First-principles data

Crystal  Functional  C-H separation at the saddle point for the dissociating bond [angstrom]  Length of the forming H-O bond in the transition state [angstrom]  Magnitude of the imaginary frequency at the transition state in the rigid-slab approximation [cm⁻¹]  q_Bader(ads) at the TS [e]  ZPE(TS) − ZPE(reactant state) [eV]
cyclo[C(C(CH)(CH₃))CHCHC(CH₃)CHCH](ads) + O(ads) → cyclo[C(C(C)(CH₃))CHCHC(CH₃)CHCH](ads) + OH(ads) on Ru(0001)  rev-vdW-DF2  1.50  1.27  1590  -1.43  -0.13